Within DFT-r2SCAN, Al4Ga5Zn (I4, #79) is found to have an ε_2 at 3 eV excluding the intraband (Drude) term of 9.0 and an ε_2 at 5 eV excluding the intraband (Drude) term of 2.1.
Within DFT-r2SCAN, HfMg2Pd9 (P4/mmm, #123) is found to have an ε_2 at 0.5 eV excluding the intraband (Drude) term of 56, an ε_2 at 0.75 eV excluding the intraband (Drude) term of 32, an ε_2 at 1 eV excluding the intraband (Drude) term of 18, an ε_2 at 1.25 eV excluding the intraband (Drude) term of 14, an ε_2 at 1.5 eV excluding the intraband (Drude) term of 16 and an ε_2 at 2 eV excluding the intraband (Drude) term of 27.
Within DFT-r2SCAN, Sc3Cu2Ge4 (C2/m) is found to have an ε_2 at 0.5 eV excluding the intraband (Drude) term of 37, an ε_2 at 0.75 eV excluding the intraband (Drude) term of 32, an ε_2 at 1 eV excluding the intraband (Drude) term of 24, an ε_2 at 1.25 eV excluding the intraband (Drude) term of 22, an ε_2 at 1.5 eV excluding the intraband (Drude) term of 23 and an ε_2 at 2 eV excluding the intraband (Drude) term of 21.
AgRh5S8 (F-43m, #216) was studied in DFT-r2SCAN, where its ε_2 at 3 eV excluding the intraband (Drude) term equals 13 and its ε_2 at 5 eV excluding the intraband (Drude) term equals 7.0.
CuFe2Pt (I4/mmm, #139) was studied in DFT-r2SCAN, where its ε_2 at 0.5 eV excluding the intraband (Drude) term equals 53, its ε_2 at 0.75 eV excluding the intraband (Drude) term equals 43, its ε_2 at 1 eV excluding the intraband (Drude) term equals 34, its ε_2 at 1.25 eV excluding the intraband (Drude) term equals 24, its ε_2 at 1.5 eV excluding the intraband (Drude) term equals 22 and its ε_2 at 2 eV excluding the intraband (Drude) term equals 20.
Within r2SCAN+rVV10, AsBaPd (P-6m2, #187) is found to have an ε_2 at 3 eV excluding the intraband (Drude) term of 4.2 and an ε_2 at 5 eV excluding the intraband (Drude) term of 6.1.
Pt4Ga3Al (R3) was studied in DFT-r2SCAN, where its ε_2 at 3 eV excluding the intraband (Drude) term equals 17 and its ε_2 at 5 eV excluding the intraband (Drude) term equals 7.9.
Within DFT-r2SCAN, BaO3Sc (Pm-3m, #221) is found to have an ε_2 at 0.5 eV excluding the intraband (Drude) term of 17, an ε_2 at 0.75 eV excluding the intraband (Drude) term of 3.5, an ε_2 at 1 eV excluding the intraband (Drude) term of 1.0, an ε_2 at 1.25 eV excluding the intraband (Drude) term of 0.32, an ε_2 at 1.5 eV excluding the intraband (Drude) term of 1.0 and an ε_2 at 2 eV excluding the intraband (Drude) term of 1.3.
BaRu4Si4 (P42/n) was studied in DFT-r2SCAN, where its ε_2 at 0.5 eV excluding the intraband (Drude) term equals 9.5, its ε_2 at 0.75 eV excluding the intraband (Drude) term equals 10, its ε_2 at 1 eV excluding the intraband (Drude) term equals 18, its ε_2 at 1.25 eV excluding the intraband (Drude) term equals 20, its ε_2 at 1.5 eV excluding the intraband (Drude) term equals 16 and its ε_2 at 2 eV excluding the intraband (Drude) term equals 17.
Within DFT-r2SCAN, Cu2Ga2Sr (I4/mmm, #139) is found to have an ε_2 at 3 eV excluding the intraband (Drude) term of 4.5 and an ε_2 at 5 eV excluding the intraband (Drude) term of 5.9.
Ag2Ca2Si (C2/c, #15) was studied in DFT-r2SCAN, where its ε_2 at 0.5 eV excluding the intraband (Drude) term equals 27, its ε_2 at 0.75 eV excluding the intraband (Drude) term equals 29, its ε_2 at 1 eV excluding the intraband (Drude) term equals 39, its ε_2 at 1.25 eV excluding the intraband (Drude) term equals 36, its ε_2 at 1.5 eV excluding the intraband (Drude) term equals 31 and its ε_2 at 2 eV excluding the intraband (Drude) term equals 18.
CuCoPdS4 (Imma) was studied in DFT-r2SCAN, where its ε_2 at 3 eV excluding the intraband (Drude) term equals 13 and its ε_2 at 5 eV excluding the intraband (Drude) term equals 5.0.
Within DFT-r2SCAN, Ni2Sn3 (P63/mmc) is found to have an ε_2 at 0.5 eV excluding the intraband (Drude) term of 50, an ε_2 at 0.75 eV excluding the intraband (Drude) term of 30, an ε_2 at 1 eV excluding the intraband (Drude) term of 24, an ε_2 at 1.25 eV excluding the intraband (Drude) term of 21, an ε_2 at 1.5 eV excluding the intraband (Drude) term of 25 and an ε_2 at 2 eV excluding the intraband (Drude) term of 30.
Within DFT-r2SCAN, FeNi (P-6m2, #187) is found to have an ε_2 at 0.5 eV excluding the intraband (Drude) term of 34, an ε_2 at 0.75 eV excluding the intraband (Drude) term of 40, an ε_2 at 1 eV excluding the intraband (Drude) term of 30, an ε_2 at 1.25 eV excluding the intraband (Drude) term of 33, an ε_2 at 1.5 eV excluding the intraband (Drude) term of 34 and an ε_2 at 2 eV excluding the intraband (Drude) term of 19.
Within DFT-r2SCAN, Ga2Ge3Yb (Cmc21, #36) is found to have an ε_2 at 0.5 eV excluding the intraband (Drude) term of 14, an ε_2 at 0.75 eV excluding the intraband (Drude) term of 11, an ε_2 at 1 eV excluding the intraband (Drude) term of 14, an ε_2 at 1.25 eV excluding the intraband (Drude) term of 12, an ε_2 at 1.5 eV excluding the intraband (Drude) term of 11 and an ε_2 at 2 eV excluding the intraband (Drude) term of 15.
Within DFT-r2SCAN, IrMn3V4 (Pmmm, #47) is found to have an ε_2 at 0.5 eV excluding the intraband (Drude) term of 68, an ε_2 at 0.75 eV excluding the intraband (Drude) term of 41, an ε_2 at 1 eV excluding the intraband (Drude) term of 31, an ε_2 at 1.25 eV excluding the intraband (Drude) term of 25, an ε_2 at 1.5 eV excluding the intraband (Drude) term of 24 and an ε_2 at 2 eV excluding the intraband (Drude) term of 21.